compound, theory, reaction barrier measured from the adsorbed reactant [eV]
the reaction cyclo[C(C(C)(CH3))CCC(CH2)CHCH]* → cyclo[C(C(C)(CH3))CCC(CH)CHCH]* + H* on Ru(0001), RPBE//rev-vdW-DF2, 0.89